Y8SiTe3Se3 in R-3m | r²SCAN+rVV10 | shear modulus of elasticity: 38.2 GPa | elastic modulus: 95.9 GPa | lateral contraction ratio ν: 0.26 | density: 5.46 g/cm³ | hydrostatic bulk modulus: 65.4 GPa | universal elastic anisotropy index: 1.0